DFT results

formula & symmetry & system & functional & remark & result \\
\hline
a-HfO₂ with a surface OH coverage of 6.7 per nm² & - & reaction PhSH → SPh* + H* (by S-H scission; PhSH = benzenethiol), 1.19 nm² supercell & ωB97M-V//r2SCAN+rVV10 & not checked against measurements; one patch of a glass that a learned potential made & reaction energy (from the separated reactants to the adsorbed products) -0.99 eV \\
aqueous cleavage of the Si-Br bond of Si(SiH3)3-Br (a cluster model of silicon after a halogen's etch) by water (helped by NH4⁺) & - & 3 additional explicit water molecules, 1 M etchant, associative mechanism & r2SCAN-D4/SMD//B3LYP-D4 & this method missed its lab check & Gibbs energy of the reactant complex relative to the separated reactants (25 °C) 33.2 kJ/mol; Gibbs energy of the first transition state relative to the separated reactants (Si-O forms, 25 °C) 39.0 kJ/mol; Gibbs energy of the intermediate relative to the separated reactants (adduct, 25 °C) 26.0 kJ/mol; Gibbs energy of the second transition state relative to the separated reactants (Si-Br breaks and H transfer, 25 °C) 24.3 kJ/mol; Gibbs energy of the product complex relative to the separated reactants (25 °C) 1.8 kJ/mol \\
Al(110) + 13.3 F/nm² (adsorbed on the bare surface) & - & 0.90 nm² surface cell & r2SCAN+rVV10 & a rebuilt layer, which a real surface needn't reach & number of broken back bonds in the cell 28 \\
pair of neutral Mn and Cd atoms in vacuum & - & lowest state found, E(AB) − E(A) − E(B) & scalar-relativistic CCSD(T) & not checked against measurements & interaction energy (2.4 Å apart) 0.922 eV; interaction energy (2.6 Å apart) 0.437 eV; interaction energy (2.8 Å apart) 0.191 eV; interaction energy (3 Å apart) 0.072 eV \\
gaseous Fe(iPr-amd)3 & - & iPr-amd: N,N'-diisopropylacetamidinato & ωB97M(2)//PBE0-D3(BJ) & a ground state's spin is unsure & energy of the doublet relative to the sextet -45.3 kJ/mol; energy of the quartet relative to the sextet 24.0 kJ/mol \\
clean RuAl(110) surface & - & surface Ru atom (bonded to H, 6 Al and 4 Ru, and to C of the adsorbate; level with the adsorbate-free surface's top heavy atom) beside reacted HfCp(NMe2)3 (split into C11H22HfN3 (on Al and Ru) and H (on Ru)), adsorbate coverage of 1.00 per nm² & RPBE ΔSCF on r2SCAN+rVV10 geometries & its lab check passed, but had no case like this; other products may be lower & core-level Ru 3d5/2 binding-energy shift (relative to the substrate's own line) -0.03 eV \\
AlBr₂Cl* → AlBrCl* + Br* on Al/Sc-terminated Al₃Sc(111) & - & - & rev-vdW-DF2 & this method missed its lab check & activation barrier from the adsorbed reactant 0.12 eV; energy of the transition state relative to the gas-phase reactant -1.88 eV \\
pair of neutral O and Ag atoms in vacuum & - & lowest state found, impact parameter b = 0, vs. E_cm & scalar-relativistic PBE0 & not checked against measurements & distance of closest approach (at 1 eV) 1.541 Å; distance of closest approach (at 3 eV) 1.456 Å; distance of closest approach (at 10 eV) 1.295 Å; distance of closest approach (at 30 eV) 1.101 Å; distance of closest approach (at 100 eV) 0.861 Å; distance of closest approach (at 300 eV) 0.654 Å \\
rhombohedral Mg1 Zr2 & R3̄m & structure optimized with r2SCAN & r2SCAN + Boltzmann transport with a constant mean free path & not checked against measurements & transverse orbital magnetoresistance Δρ/ρ (averaged over three axes, with field times mean free path at 100 T nm) 0.67 %; transverse orbital magnetoresistance Δρ/ρ (averaged over three axes, with field times mean free path at 1000 T nm) 34 %; longitudinal orbital magnetoresistance Δρ/ρ (averaged over three axes, with field times mean free path at 100 T nm) 0.49 %; longitudinal orbital magnetoresistance Δρ/ρ (averaged over three axes, with field times mean free path at 1000 T nm) 22 % \\
rhombohedral Ga1 In1 O4 Zn1 & R3m & Mg_Ga center, ordered cell, q = -1, no phonon-electron scattering, n_def = 1e20 cm⁻³, isotropic average & r2SCAN + T-matrix and Boltzmann transport & this method missed its lab check on dopants that give free carriers; the real, disordered material conducts heat much less well & lattice thermal conductivity at 300 K (with only the defect's mass change) 24.2 W/(m K) \\
gas-phase reaction SiH3(SH) → SiH3 + SH & - & - & a collision-limit estimate on ωB97M(2)//PBE0-D3(BJ) & not checked against measurements & log10 of an upper bound on the high-pressure rate constant in s⁻¹ (200 °C) -23.5; log10 of an upper bound on the high-pressure rate constant in s⁻¹ (300 °C) -16.4; log10 of an upper bound on the high-pressure rate constant in s⁻¹ (400 °C) -11.4 \\
short-circuited thin-film capacitor of (001)-oriented P4mm BaTiO₃ contacted by the RuO₂ planes of two SrRuO₃(001) electrodes & - & 17 cation planes thick, ending in BaO, cubic perovskite SrRuO3 strained to fit the film, abrupt single-domain model, planes counted from the interface that the polarization points away from & r2SCAN+rVV10 & not checked against measurements & density of states at the Fermi level in cation plane 1 0.024 per eV per cation; density of states at the Fermi level in cation plane 2 0.026 per eV per cation; density of states at the Fermi level in cation plane 3 0.00094 per eV per cation; density of states at the Fermi level in cation plane 4 0.0012 per eV per cation; density of states at the Fermi level in cation plane 5 2.1e-05 per eV per cation; density of states at the Fermi level in cation plane 6 6.4e-05 per eV per cation \\
gas-phase EI fragmentation SiF₂Br₂ + e⁻ → [SiFBr₂]⁺ + F + 2e⁻ & - & - & CCSD(T)//ωB97X-D3(BJ) & not checked against measurements & thermochemical threshold energy at 0 K 14.57 eV \\
Ge–Ge oxidation in GeH₂(OH)–GeH₃ (Ge cluster model) by CH3CO3H(aq) & - & 3 extra explicit H2O, [etchant] = 1 M, multistep oxidation pathway & r2SCAN-D4/SMD//B3LYP-D4 & this method missed its lab check; the change with temperature is unreliable; B3LYP-D4 and ωB97M-V disagree, so the saddle may be misplaced; ωB97M-V's barriers for Ge and SiGe are far above those from measured etch rates & log10 of the Eyring rate per bond in s⁻¹ (80 °C, 1 mol/L of etchant) 1.8 \\
adsorbed Br atom on the Si-terminated tetragonal MoSi₂(112) surface precovered with 7.3 Si atoms/nm² & - & surface cell area 1.24 nm² & RPBE//rev-vdW-DF2 & the same calculation in rev-vdW-DF2 missed its lab check on clean surfaces; the surface itself rearranges; the layer rearranges into a lower form than its reference; the search may have missed a lower arrangement of the layer & adsorption energy (negative if bound) -2.66 eV; change in adsorption energy from the clean surface (positive if weaker) 0.24 eV \\
adsorbed rhodium cluster of 4 atoms on clean α-MoO₃(010) & - & prior to any reaction with the substrate & HSE06+D3(BJ)//r2SCAN+rVV10 & the same calculation in r2SCAN+rVV10 missed its lab check; an atom lies within the surface; the program warned about an electronic state & energy of the heaped or upright form less the flat-lying form -0.64 eV \\
Al₂O₃ (amorphous) & - & one He atom, site of lowest insertion energy in one supercell, nearest atom of the unperturbed glass 2.54 Å from its center, tightest contact He–O 2.58 Å, thermal motion neglected & r2SCAN+rVV10 & a learned potential made the glass & Bader charge of He -0.03 e; largest displacement of an atom of the glass 0.04 Å; strain energy of the glass 0.01 eV \\
Al1 N1 & - & Hᵢ center, total magnetic moment 1 μB for q = 0 and 0 μB for q = -1 & DD-r2SCAN + one-dimensional multiphonon theory with HSE06 coupling & one charge is never the lowest (negative U); other routes probably dominate; such values missed their lab check badly, and real capture can be far faster & direct multiphonon capture cross-section at 300 K (hole capture at charge -1) 4.2e-21 cm² \\
CuAu-ordered Ga₀.₅Al₀.₅As & P4̄m2 & Mg_Ga center, ordered alloy, chemical potentials referenced to the elemental phases & hybrid DFT (HSE06) & not checked against measurements & formation energy with Fermi level in mid gap 0.04 eV; most stable charge with Fermi level in mid gap -1 e; formation energy with Fermi level at valence band top (charge -1) 0.96 eV \\
amorphous Si₃N₄ surface with 4.3 NH₂ nm⁻² and 4.3 NH nm⁻² & - & reaction [C2H3O2]* + Hf(OiPr)4 → OiPr* + [C2H3O2]Hf(OiPr)3 (Hf(OiPr)4 = tetraisopropoxohafnium) at a full inhibitor layer of acetic acid (bound by AcOH + NH2* → C2H3O2* + NH3; 4.3 per nm²), 1.16 nm² supercell & optB88-vdW//r2SCAN+rVV10 & not checked against measurements; crowded by its periodic images; its edge-sharing tetrahedra may be unusually reactive; one patch of a glass that a learned potential made; the slab has a lower form & activation barrier (from the adsorbed state) 2.53 eV \\
dissociative electron capture by gaseous TeH(CF₃) to give Te(CF₃)⁻ and atomic hydrogen & - & - & CCSD(T)//ωB97X-D3(BJ) & not checked against measurements & thermochemical threshold energy at 0 K 0.10 eV \\
non-crystalline Ga-Zn oxide of metal composition Ga:Zn = 1:1 & - & Ga atom (bonded to 5 O; 3.73 Å from the defect) at an O vacancy (charge 0; the missing O was bonded to 1 Ga and 3 Zn; nearest metals Ga at 1.6 Å, Zn at 1.8 Å, Zn at 2.5 Å, Zn at 2.7 Å and Ga at 3.6 Å) & HSE06 on r2SCAN geometries & such values missed their lab check; a learned potential made the glass & quadrupole coupling C_Q of ⁷¹Ga 14.2 MHz \\
gas-phase dissociative ionization e⁻ + Hf(MeCp) → Hf⁺ + MeCp + 2 e⁻ & - & - & CCSD(T)//ωB97X-D3(BJ) & not checked against measurements; spin-contaminated; an atom's spin-orbit lowering may be too small & thermochemical threshold energy at 0 K 10.77 eV \\
a-HfO₂-coated a-InGa₃Zn₂O₈ & - & Ga atom (bonded to 4 O at 1.79 to 1.85 Å; 3.1 Å from the defect's centre; 2.1 Å into the amorphous InGa3Zn2O8 from the interface) at C on O's site with added H (charge +3; 0.7 Å into the amorphous InGa3Zn2O8 from the interface) in a stack & r2SCAN ΔSCF on HSE06 geometries & atoms' shifts narrowly missed their lab check; one small model of the interface; includes a wider rearrangement of the stack; atoms move off their sites; a lower structure may be missing & core-level Ga 2p binding-energy shift (relative to the mean line inside the amorphous InGa3Zn2O8 without the defect) 0.22 eV \\